r2SCAN predicts that InBa12Si5 (Immm, no. 71) has a V/N of 41.5 Å³ per atom.